We ran optB88-vdW//rev-vdW-DF2 on the reaction Ru(EtCp)(dmpd)* → Ru(CH3C(CH2)CHC(CH2)CH2)(EtCp)* + H* on Ru(10-15) precovered with 5.9 O per nm² (1.69 nm² cell, dmpd: 2,4-dimethylpentadienyl) (remark: the same calculation in rev-vdW-DF2 missed its lab check on clean surfaces' barriers; the layer rearranges into a higher form than its reference, and a lower one may exist; the search may have missed a lower arrangement of the layer) and found that its reaction barrier measured from the adsorbed reactant is 1.02 eV and its apparent activation energy relative to the gas-phase reactant is -2.34 eV.
We ran r2SCAN+rVV10//rev-vdW-DF2 on AlF* + * → Al* + F* on Rh(100), with * a surface site (remark: the same calculation in rev-vdW-DF2 missed its lab check) and found that its reaction barrier measured from the adsorbed reactant is 2.13 eV and its apparent activation energy relative to the gas-phase reactant is -2.08 eV.
We ran optB88-vdW//rev-vdW-DF2 on dissociation of adsorbed N2H4 into 2 NH2* on Ir(211) precovered with 1.6 EtCp nm⁻² (1.82 nm² cell) (remark: the same calculation in rev-vdW-DF2 missed its lab check on clean surfaces' barriers) and found that its reaction barrier measured from the adsorbed reactant is 0.14 eV and its transition-state energy relative to the separately adsorbed products is 2.64 eV.